Computed values

| Crystal | Space group | Method | Result |
|---|---|---|---|
| In2UI4Cl2 | C2/m | r²SCAN+rVV10 | magnitude of e²qQ/h at the I site 156 MHz; frequency of the uppermost I NQR line 46.5 MHz; principal EFG component V<sub>zz</sub> at the Cl site 3.29 ×10²¹ V/m²; chlorine electric field gradient (EFG) asymmetry parameter 0.28; magnitude of e²qQ/h at the Cl site 6.50 MHz; frequency of the uppermost Cl NQR line 3.29 MHz |
| orthorhombic MgHf<sub>6</sub>Zr | Amm2, no. 38 | DFT-r2SCAN | imaginary part of the interband dielectric function at 0.5 eV 86; imaginary part of the interband dielectric function at 0.75 eV 58; imaginary part of the interband dielectric function at 1 eV 45; imaginary part of the interband dielectric function at 1.25 eV 35; imaginary part of the interband dielectric function at 1.5 eV 26; imaginary part of the interband dielectric function at 2 eV 20 |